PBEsol predicts that Mo5Ta2 (R-3m) has an incompressibility of 261 GPa.
HSE06 gives TaLaN2O (Pmc2_1) a calculated electronic band gap of 2.08 eV. As measured, TaLaN2O (perovskite) has an optical gap of 2.0 eV (powder, 298 K, diffuse reflectance onset).